LAK on r2SCAN geometries gives an O atom (bonded to 1 In and 3 Zn; 3.86 Å from the defect) at an O vacancy holding one H (charge +1; as H on metal; the missing O was bonded to 1 In and 3 Zn; nearest metals Zn at 1.9 Å, Zn at 1.9 Å, Zn at 2.3 Å, In at 2.4 Å and Ga at 3.6 Å) in amorphous InGaZnO$_4$ quenched at 270 K/ps (remark: such values missed their lab check; a learned potential made the glass) a ¹⁷O quadrupole coupling C_Q (eQV_zz/h) of 2.48 MHz.